DFT-HSE06 run on distrontium silicate (010) surface [Fddd, orthorhombic], slab thickness = 7.6 Å finished: calculated minimum direct band gap = 3.573 eV
PET-MAD-S 1.6 (machine-learned potential) run on BaCl2H [P2/m, monoclinic] finished: atomic volume = 25 Å³/atom
DFT-HSE06 run on CaYIr, (110) film, about 7 Å thick (remark: doubtful: the gap is so narrow that the bands may be crossed or inverted) finished: calculated band gap = 0.1 eV
RS-DDH run on Cl4Cs2I2Te [I4/mmm, tetragonal] finished: median photon energy hν for optical transitions = 7.311 eV
DFT-r2SCAN run on HfN4Ti2Zr (11-20) surface [R-3m, rhombohedral], slab thickness = 6.2 Å finished: surface energy = 2.9 J/m2
DFT-HSE06 run on AsAuC2Ta4 (11-20) surface [P-6m2, hexagonal], slab thickness = 6.5 Å (remark: doubtful: it includes the strain energy of another functional's geometry) finished: surface energy = 2.6 J/m2
vdW-DF2 run on Co2NiTi6W3 [Cmmm, orthorhombic] (remark: doubtful: the cells may be in different spin or electronic states, so their differences needn't come from the stated change) finished: DOS near EF (about ±0.4 eV) = 0.996 states/eV per atom, Voigt–Reuss–Hill shear modulus = 50.62 GPa, E_Hill = 137.3 GPa
HSE12 run on HfV8Mo3 [P3m1] finished: DOS near EF (about ±0.4 eV) = 0.391 states/eV per atom
DFT-r2SCAN run on MoNi5 (10-10) surface [P-62m, hexagonal], slab thickness = 11.3 Å finished: work function φ = 4.8 eV
optB88-vdW run on HfInScZn (110) surface [P4mm, tetragonal], slab thickness = 8.9 Å finished: DOS near EF (about ±0.2 eV) = 1.002 states/eV per atom
N12 run on AuBi2Sb [R-3m, rhombohedral], neutral Bi vacancy (V_Bi), 28-atom host supercell, chemical potentials taken from the elemental phases (remark: doubtful: it includes the strain energy of another functional's geometry) finished: defect formation enthalpy ΔHf = 0.3 eV
DFT-PBEsol run on Nb2CrFe3 [P63/mmc] finished: DOS near EF (about ±0.4 eV) = 1.352 states/eV per atom, spin polarization P close to the Fermi level = -11.34 %, Voigt–Reuss–Hill shear modulus = 99.60 GPa, E_Hill = 263.5 GPa, c11 = 401.9 GPa, c12 = 191.1 GPa